First-principles data

Calculations on FeSb₂ (Pnnm) (-0.75% biaxial strain in the (010) plane) with PBEsol yield a d_max from Sb to its first coordination shell of 2.539 Å and a strain perpendicular to the (010) plane of 0.296 %.
Calculations on Co₃Au₃O₈ (R32) with PBE (remark: doubtful) yield a ΔHf of -0.3 eV per atom.